Calculated properties

## an O vacancy near the interface of GeO2 on Ge(001), 2.7 Å into the amorphous GeO2 from interface 1, at a site bonded to 2 Ge
HSE06 results
remark: one site in one model
total spin magnetic moment (q = 0): 0.00 Bohr magnetons
minimum Ge–Ge distance across the vacancy (q = 0): 2.55 angstrom

## ordinary bond between two Si atoms with extra N close to where SiO₂ meets the (001) face of silicon (interface model 2), 1.9 Å into the Si from interface 1
HSE06 results
remark: one site in one model; the defect moves or rebonds away from this site
total spin magnetic moment (q = +1): 0.00 Bohr magnetons
shortest interatomic distance from the N atom to a bonded neighbour, Si, charge state +1: 1.695 angstrom
atomic charge of N in the intrinsic atomic orbital basis, charge state +1: -1.11 e

## V_O + H near the interface of m-HfO₂(001) on amorphous SiO₂, 2.5 Å into the monoclinic HfO2 from interface 1
HSE06 results
remark: one site in one model; the passivant doesn't stay bonded at the defect; its depth differs with its charge
total spin magnetic moment (q = +3): 0.00 Bohr magnetons
shortest interatomic distance from the H atom to a bonded neighbour, O, charge state +3: 0.978 angstrom
atomic charge of H in the intrinsic atomic orbital basis, charge state +3: 0.40 e

## Nb on Mo's site beside F on S's site in free-standing monolayer 2H-MoS₂
HSE06 results
remark: such sites, shapes and spins missed their lab check
total magnetic moment (spin only) in charge state +1: 1 Bohr magnetons
nearest-neighbor distance of the Nb atom (to F) in the +1 charge state: 2.17 angstrom
Bader charge of Nb for the defect in charge state +1: 1.79 e
nearest-neighbor distance of the F atom (to Nb) in the +1 charge state: 2.17 angstrom
Bader charge of F for the defect in charge state +1: -0.73 e
total magnetic moment (spin only) in charge state 0: 0.0 Bohr magnetons

## Se atom taking the place of an N dangling-bond atom backed by two Al and one Ga, near the interface of SiO₂ deposited on polar-face Al₀.₂₅Ga₀.₇₅N, 1.0 Å into the Al0.25Ga0.75N from interface 2, the N face, (000-1), of Al0.25Ga0.75N against SiO2
HSE06 results
remark: one site in one model
total spin magnetic moment (q = 0): 0.00 Bohr magnetons
shortest interatomic distance from the Se atom to a bonded neighbour, Ga, charge state 0: 2.319 angstrom
atomic charge of Se in the intrinsic atomic orbital basis, charge state 0: -0.11 e

## N_O point defect close to the interface of amorphous HfO₂ on amorphous InGa₃Zn₂O₈, 0.1 Å into the amorphous InGa3Zn2O8 from interface 1, at a site bonded to 2 Hf + 1 In
HSE06 results
remark: one site in one model
total spin magnetic moment (q = 0): 1 Bohr magnetons
shortest interatomic distance from the N atom to a bonded neighbour, Zn, charge state 0: 1.950 angstrom
atomic charge of N in the intrinsic atomic orbital basis, charge state 0: -0.87 e
peak single-atom spin from Hirshfeld population analysis, on N, in the 0 charge state: 0.74 Bohr magnetons

## (V_O + F) complex near the interface of Al-doped HfO₂/SiO₂ on Si(001), 0.5 Å into the amorphous SiO2 from interface 2, the first interface of SiO2 with HfO2
HSE06 results
remark: one site in one model
total spin magnetic moment (q = 0): 1 Bohr magnetons
shortest interatomic distance from the F atom to a bonded neighbour, Si, charge state 0: 1.600 angstrom
atomic charge of F in the intrinsic atomic orbital basis, charge state 0: -0.52 e
peak single-atom spin from Hirshfeld population analysis, on Si, in the 0 charge state: 0.61 Bohr magnetons

## near-interface Si vacancy with added H at Si₃N₄ on Si(001), 1.2 Å into the Si from interface 1
HSE06 results
remark: one site in one model
total spin magnetic moment (q = -1): 0.00 Bohr magnetons
shortest interatomic distance from the H atom to a bonded neighbour, N, charge state -1: 1.012 angstrom
atomic charge of H in the intrinsic atomic orbital basis, charge state -1: 0.29 e